Crystal	System	Theory	Minimum adsorbate–surface B–Mo distance [Å]	Minimum adsorbate–surface H–Mo distance [Å]	max. B-H bond length (adsorbate) [Å]
BH₃ adsorbed on Mo(321) already carrying 3.6 N(CH₃)₂ adsorbates per square nanometre	periodic surface cell of 1.11 square nanometres	rev-vdW-DF2	2.33	1.89	1.43